First-principles data

Pd8InBi2 in No. 71 by r2SCAN => reflectance (450 nm) 54 %, reflectance (550 nm) 61 %, reflectance (633 nm) 63 %, reflectance (650 nm) 64 %